First-principles data

[DFT-r2SCAN] As3InLa3 (P4/nmm, #129): formation energy = -1.56 eV per atom
[DFT-r2SCAN] Ti2Sb2O (P4/mmm): formation energy = -1.26 eV per atom
[r²SCAN+rVV10] ordered TiTe1.5S0.5 (C2/m, #12): formation energy = -0.99 eV per atom
[r²SCAN+U] Fe3V2O8(AsO4) (Cmcm): formation energy = -1.89 eV per atom
[r²SCANh] Cu16Mg7PtSi8Se24S8 (Cm): formation energy = -0.69 eV per atom
[DFT-HSE06] Zn10Ti19O48 (P1): formation energy = -2.76 eV per atom
[r²SCAN+U] IrMoO4 (P2/c): formation energy = -1.47 eV per atom
[rev-vdW-DF2] mercury(II) selenide (Pnma, #62): formation energy = -0.11 eV per atom; vs measured: HgSe (α, F-43m): formation enthalpy = -57.011 kJ/mol (298 K)
[DFT-r2SCAN] B2Ga5GdGe6H8Na8O24 (P-4, #81): formation energy = -1.71 eV per atom
[DFT-r2SCAN] B12CdSbTi7 (P3m1, #156): formation energy = -0.96 eV per atom
[r²SCAN+rVV10] As2InRh5 (Pbam, #55): formation energy = -0.27 eV per atom
[DFT-r2SCAN] BaZn2As2 (P-3m1): formation energy = -0.78 eV per atom